compound	symmetry	case	functional	remark	result
Si3C5	-	sheet, +0.8% biaxial strain in its plane	DFT (PBE)	doubtful	electron affinity χ 4.11 eV
ordered WS0.75Se1.25	#6	+2.4% [010]/[001] shear strain	DFT (LDA)	-	hole conductivity effective mass (directional harmonic mean) 0.779 mₑ; strain energy per atom 0.696 meV atom⁻¹; shear component of the stress tensor 0.490 GPa